DFT results

compound; space group; system; theory; remark; result; measured
HfSn3S5Se3; Pm, monoclinic; neutral vacant sulfur site (site 2 of 5), 36-atom supercell, referenced to the pure elements; r²SCAN+D3(BJ)-ATM; doubtful: it includes the strain energy of another functional's geometry; defect formation enthalpy ΔHf 3.04 eV; -
(010)-oriented Y6RuRh5 surface; Cmmm, orthorhombic; slab thickness = 14.3 Å; r²SCAN+SOC; doubtful: it includes the strain energy of another functional's geometry; surface energy γ 1.45 J/m^2; -
PbZrO3; R-3, rhombohedral; -; DFT (LDA); -; CBM effective mass 0.92 m₀; -
Ba2PdCuP2; P-6m2; -; GAM; doubtful: it includes the strain energy of another functional's geometry; formation energy -0.50 eV/atom; -
YRh2Zn3; P6/mmm, hexagonal; ruthenium dopant on a rhodium site, sublattice concentration 1/12; DFT (r2SCAN); -; near-Fermi-level density of states (DOS, window half-width ≈ 0.4 eV) 0.612 states/eV per atom; -
(11-20)-oriented Sc2Te3 surface; R-3, rhombohedral; slab thickness = 7.0 Å; hybrid DFT (HSE06); -; conduction band minimum below the vacuum level 4.32 eV; -
MgCo2BiO6; R3, rhombohedral; -; PBEsol+U; -; near-Fermi-level density of states (DOS, window half-width ≈ 0.4 eV) 0.245 states/eV per atom; -
Y4Se5Te; C2/m, monoclinic; neutral vacant selenium site (site 2 of 3), 30-atom supercell, referenced to the pure elements; DFT (r2SCAN); -; defect formation enthalpy ΔHf 3.49 eV; -
(10-10)-oriented SrMg2Ag2Sn2 surface; R-3m, rhombohedral; slab thickness = 6.8 Å; MACE-MPA-0 (machine-learned potential); -; surface energy γ 0.74 J/m^2; -
La5Ni5Cu2; C2/m, monoclinic; strontium dopant on a lanthanum site (11-fold site), sublattice concentration 1/15; hybrid DFT (HSE06); -; substitution energy 0.94 eV; -
PtPd4InGe; P4/mmm, tetragonal; -; DFT (r2SCAN); -; "lattice constant a 4.013 Å; unit-cell edge length c 7.026 Å"; -
Rh2CuGe; Fm-3m; neutral N interstitial, 32-atom cell; DFT (r2SCAN); -; near-Fermi-level density of states (DOS, window half-width ≈ 0.4 eV) 0.386 states/eV per atom; -
ScAlTa2O8; Cmmm, orthorhombic; -; hybrid DFT (HSE06); -; formation energy -3.14 eV/atom; -
TiSnS2Se2; P-3m1, trigonal; niobium dopant on a titanium site, sublattice concentration 1/4; MS1; doubtful; "M_tot per cell 0.999 Bohr magnetons; largest local spin magnetic moment μ_spin 0.516 Bohr magnetons"; -
Ba4NiO6; R-3c, rhombohedral; neutral vacant barium site (6-fold site), supercell of 44 atoms; hybrid DFT (HSE06); -; "calculated maximum gap around the Fermi energy 1.807 eV; calculated energy separation between the highest filled and lowest empty states 0.000 eV; M_tot per cell 2 Bohr magnetons; largest local spin magnetic moment μ_spin 0.339 Bohr magnetons"; -
Ni2Cu3Al3; P-62m, hexagonal; zinc dopant on an aluminum site, sublattice concentration 1/9; BEEF-vdW; -; near-Fermi-level density of states (DOS, window half-width ≈ 0.4 eV) 0.337 states/eV per atom; -
Lu2ScAlO6; R3, rhombohedral; lead dopant on a scandium site, sublattice concentration 1/4; r²SCAN+rVV10; -; "M_tot per cell 1 Bohr magnetons; largest local spin magnetic moment μ_spin 0.171 Bohr magnetons"; -
Ti2MnCo6As6; R-3; -; DFT-PBEsol; -; "near-Fermi-level density of states (DOS, window half-width ≈ 0.4 eV) 0.799 states/eV per atom; spin polarisation near the Fermi level -3.11 %; largest local spin magnetic moment μ_spin 3.207 Bohr magnetons; TiCo2As2–MnCo2As2 mixing energy (P-3m1 endmembers as reference) 7.288 meV per atom"; -
Zr5NO2; -; thin (110)-oriented layer, ~10 Å thick, indexed on the ordered crystal's axes, outermost O replaced by S; DFT (r2SCAN); -; workfunction 3.29 eV; -
CrNbCN; R3m; (11-20) surface, 7.6 Å film; HSE12s; -; "near-Fermi-level density of states (DOS, window half-width ≈ 0.2 eV) 0.181 states/eV per atom; spin polarisation near the Fermi level 24.57 %; largest local spin magnetic moment μ_spin 2.546 Bohr magnetons"; -
Cu2Pd3O8; Imm2, orthorhombic; -; MACE-MPA-0 (machine-learned potential); -; formation energy -0.45 eV/atom; -
HfO2; Pbcn; (010) surface, 11.4 Å film; DFT (r2SCAN); -; VBM depth below vacuum 7.22 eV; -
NiAlNO; P4/nmm; (100) surface, 7.1 Å film; hybrid DFT (HSE06); -; near-Fermi-level density of states (DOS, window half-width ≈ 0.2 eV) 0.205 states/eV per atom; -
ScPtGaAl; Cmc2_1, orthorhombic; -; r²SCAN-L; -; near-Fermi-level density of states (DOS, window half-width ≈ 0.2 eV) 0.390 states/eV per atom; -
NaBiZr2O6; R3, rhombohedral; sulfur dopant on an oxygen site (4-fold site), sublattice concentration 1/18; DD-RSH-CAM; -; "calculated maximum gap around the Fermi energy 5.095 eV; calculated energy separation between the highest filled and lowest empty states 5.095 eV"; -
Zr6C2N; P-31m, trigonal; -; hybrid DFT (HSE06); doubtful: the cell's symmetry or starting geometry may have kept it from a lower structure; near-Fermi-level density of states (DOS, window half-width ≈ 0.4 eV) 0.591 states/eV per atom; -
4H-ZnS; -; scandium dopant on a zinc site (site 2 of 2), sublattice concentration 1/16; hybrid DFT (HSE06); -; "calculated maximum gap around the Fermi energy 3.261 eV; calculated energy separation between the highest filled and lowest empty states 0.000 eV"; undoped ZnS (4H, P63mc): band gap 3.85 eV
ZrIrPt2; P4/mmm, tetragonal; neutral vacant platinum site, 32-atom supercell, referenced to the pure elements; hybrid DFT (HSE06); doubtful: it includes the strain energy of another functional's geometry; defect formation enthalpy ΔHf 2.87 eV; -
TiNb10; C2/m, monoclinic; -; r²SCAN+D3(BJ)-ATM; -; near-Fermi-level density of states (DOS, window half-width ≈ 0.4 eV) 1.401 states/eV per atom; -
PtPdSi2; P21/m; -; DFT (r2SCAN); -; near-Fermi-level density of states (DOS, window half-width ≈ 0.4 eV) 0.256 states/eV per atom; -
(010)-oriented PbSnSTe surface; Cm, monoclinic; slab thickness = 10.7 Å; PET-OMat-S (machine-learned potential); -; surface energy γ 0.27 J/m^2; -
Ba2AuIn3Al4; P-4m2, tetragonal; neutral indium on the aluminum site (site 2 of 3), 30-atom supercell, referenced to the pure elements; r²SCAN+D4; -; defect formation enthalpy ΔHf -0.30 eV; -